Calculated properties

At the r²SCAN+rVV10 level, the band of the Ir-C stretch of CH2 bonded to C and Ir (mixed with the skeletal bend at CH bonded to two C, Ir and Pt; skeletal bend at C bonded to three C and Pt; one mode per cell) at the reacting site after the step Pt(MeCp)Me3 → C9H15Pt* + H* (Pt(MeCp)Me3 dissociates at a C-H bond of the ring's methyl) on bare Ir(111) (1.0 nm² cell) (remark: not checked against measurements; the product may have lower forms) shows an infrared band strength per cell for out-of-plane polarisation of 8.7 km/mol.

According to r2SCAN, polar orthorhombic (Pca21) ZrO2 with Mg on 6.25% of the cation sites and compensating vacancies on 3.12% of the O sites (uniform switching through the tetragonal structure, (111) film, ε_biax = 0%, one quasirandom Zr30Mg2O62 cell) (remark: not checked against measurements; the tetragonal structure is distorted) has an energy barrier for polarization reversal of 14.9 meV per formula unit, a reaction energy of polarization switching, E_final − E_initial, without dopant rearrangement of 1.0 meV per formula unit and a P_s along c (ΔP/2) of 42.8 μC cm⁻².

At the PBEsol on HSE06 geometries level, a regular Si-Si bond with added H and OH (charge 0; 1.0 Å into the Si from the interface; nearest its centre are O at 1.0 Å, H at 1.4 Å and Si at 1.5 Å) in a stack of nitrided SiO2 on Si(001) (remark: atoms' shifts narrowly missed their lab check; one small model of the interface) shows a defect-induced initial-state Si 2p core-level shift for one atom 1.5 Å from the defect center of -0.11 eV, a defect-induced initial-state O 1s core-level shift for one atom 1.9 Å from the defect center of -0.02 eV, a defect-induced initial-state Si 2p core-level shift for one atom 2.5 Å from the defect center of -0.09 eV, a defect-induced initial-state Si 2p core-level shift for one atom 2.6 Å from the defect center of 0.30 eV, a defect-induced initial-state Si 2p core-level shift for one atom 2.8 Å from the defect center of -0.01 eV and a defect-induced initial-state O 1s core-level shift for one atom 2.9 Å from the defect center of 0.10 eV.

At the binary-encounter-Bethe (BEB) theory on G0W0 levels//ωB97X-D3(BJ) level, gaseous GeCl2(OMe2) (name: dichloro(dimethyl ether)germanium) (remark: not checked against measurements) shows an electron-impact ionisation rate coefficient for Maxwellian electrons at kT = 2 eV of 5.1e-16 m³/s, an electron-impact ionisation rate coefficient for Maxwellian electrons at kT = 3 eV of 4.2e-15 m³/s, an electron-impact ionisation rate coefficient for Maxwellian electrons at kT = 5 eV of 2.7e-14 m³/s and an electron-impact ionisation rate coefficient for Maxwellian electrons at kT = 10 eV of 1.3e-13 m³/s.

According to r2SCAN, an O atom (bonded to 4 Zn; 3.26 Å from the defect) at an O vacancy holding two H (charge +2; as one H on metal and a hydroxyl; the missing O was bonded to 4 Zn; nearest metals Zn at 1.9 Å, Zn at 2.0 Å, Zn at 2.4 Å, Zn at 2.7 Å and Zn at 3.5 Å) in Ga-Zn-O in the amorphous phase (Ga:Zn at. ratio 1:5) (remark: such values missed their lab check; a learned potential made the glass) has a ¹⁷O C_Q of -2.02 MHz and a quadrupolar asymmetry of 0.72.

At the TASK level, O interstitial near the o-Hf0.5Zr0.5O2(100)/a-SiO2 interface (interface 1, 1.3 Å into a-SiO2, charge 0: bonded to 1 O + 1 Si, charge -2: bonded to 1 Hf + 1 Si) (remark: one site in one model; a metastable level in HSE06; the same calculation in HSE06 missed its lab check) shows a thermodynamic transition level (0/-1) with respect to the valence band maximum of orthorhombic Hf0.5Zr0.5O2 of 1.73 eV and a thermodynamic transition level (-1/-2) with respect to the valence band maximum of orthorhombic Hf0.5Zr0.5O2 of 0.59 eV.

At the HSE06 level, the Mg_Sc defect in bixbyite Sc2O3 (Sc site surrounded by 6 O atoms averaging 2.12 Å away, m_tot(q = +1) = 2 μB, m_tot(q = 0) = 1 μB) (remark: the same atoms are lower as another defect; the host itself traps this carrier about as well) shows a (+/0) CTL above the VBM of 0.52 eV and a (+/0) CTL below the CBM of 5.19 eV.

According to DD-r²SCAN + one-dimensional multiphonon theory with HSE06 coupling, the H_i defect in MgO (total magnetic moment 1 μB for q = 0 and 0 μB for q = -1) (remark: one charge is never the lowest (negative U); such values missed their lab check badly, and real capture can be far faster) has a direct nonradiative multiphonon electron capture cross section at room temperature, initial charge state 0 of 4e-15 cm².

According to LAK on r²SCAN geometries, a Ga atom (bonded to 4 O; 3.94 Å from the defect) at interstitial H (charge -1; as H on metal; nearest metals In at 1.7 Å, Ga at 2.3 Å, Ga at 2.7 Å, Ga at 2.9 Å and Ga at 3.0 Å) in In-Ga-O in the amorphous phase (In:Ga at. ratio 1:5) (remark: such values missed their lab check; a learned potential made the glass; usually not the lowest form at this charge; includes a lasting rearrangement of the glass) has a ⁷¹Ga QCC (C_Q) of -14.4 MHz.

At the ωB97M-V//ωB97X-D3(BJ) level, gaseous ZrH(iPr)3 (name: hydridotriisopropylzirconium) (remark: not checked against measurements) shows a vertical ionisation energy (VIE) of 7.81 eV, an IP_ad (cation rearranges during geometry optimization) of 6.91 eV, an adiabatic electron affinity (AEA) for forming the rearranged anion of 0.27 eV and a vertical detachment energy of the isomerized anion of 0.53 eV.

At the HSE06 level, the Be_B defect in h-BN (total magnetic moment 1 μB for q = 0 and 0 μB for q = -1) shows a configuration-coordinate difference ΔQ between the q = 0 and q = -1 equilibrium geometries of 0.35 amu^½ Å and a peak atomic displacement for the 0/-1 charge-state pair of 0.05 Å.

According to r2SCAN, Na on Zn's site next to a vacancy of O in wurtzite ZnO (P63mc) (charge -1, Cs symmetry) has a mean separation of the defect's sodium atom from 3 neighbouring oxygen atoms of 2.169 Å and a net integrated spin magnetization of 0 Bohr magnetons.

According to r2SCAN, a nearest-neighbor P_In–P_In pair in InP (charge 0, C1 symmetry, local vibrational mode: the 7th highest of 15 found about its light atoms, mostly of atoms other than the defect's P and P, in a phonon gap) (remark: further local modes may be missing) has a fractional contribution to the mode kinetic energy from one P neighbor 2.27 Å from the defect's P of 0.43, a fractional contribution to the mode kinetic energy from one P neighbor 2.28 Å from the defect's P of 0.15, a kinetic-energy fraction of the mode carried by the higher-contributing of 2 P atoms 2.29 Å from the defect's P of 0.08 and a mode KE fraction on a P neighbor at 2.29 Å from the defect P (lower value of 2 such neighbors) of 0.07.

According to r2SCAN, ZrO2 in the tetragonal P42/nmc structure with Tb replacing 12.5% of the cations, charge-balanced by vacancies on 3.12% of the O sites (no applied stress, one SQS realization with cell contents Zr28Tb4O62) (remark: not checked against measurements; the tetragonal cell is distorted, and is tetragonal only on average) has a pseudocubic lattice parameter, shortest axis of 5.148 Å, an intermediate edge length of the pseudocubic cell of 5.149 Å and a maximum pseudocubic lattice parameter of 5.181 Å.

At the HSE06-D3(BJ)//r²SCAN+rVV10 level, the ligand transfer F* + BCl3 → Cl* + BFCl2, which hands Cl to a top In atom (originally bonded to 6 F) on InF3(01-12) slab (in-plane supercell area: 1.17 nm2) (remark: not checked against measurements) shows an energy of the most strongly bound state found relative to the separated reactants of -2.22 eV and a ΔE_rxn from the most strongly bound state found to the separated products of 1.24 eV.

At the HSE06 level, the Re_As defect in monoclinic As2Se3 (4e Wyckoff site, 3 Se neighbours, mean distance 2.43 Å) (remark: a lower state may be missing) shows a lowest stable charge state of -1 e.